Calculated properties

- gaseous GaBr3(NHMe2)⁻, doublet, anion of: tribromo(dimethylamine)gallium: ωB97X-D3(BJ) θ_max(Br–Ga–N) 93 degrees